At the rev-vdW-DF2 level, AlMe2(OiPr) adsorbed on bare W(110) (non-dissociative adsorption, θ = 0.88 nm⁻²) (remark: the same calculation in r2SCAN+rVV10 missed its lab check; counts from the monomer, though the vapour can be largely dimers; at best metastable, as a reacted form is lower in r2SCAN+rVV10) shows an E_ads (negative for stable adsorption) of -2.60 eV.